First-principles data

* fluorite-type stannic oxide: r2SCAN calculated band gap 0.8 eV; vs measured: SnO2 (phase not stated): band gap = 3.6 eV (macroscopic bulk)
* barium boride (BaB6) in #221, -2.4% equibiaxial strain in (110): PBE+D3(BJ) calculated band gap 0.0 eV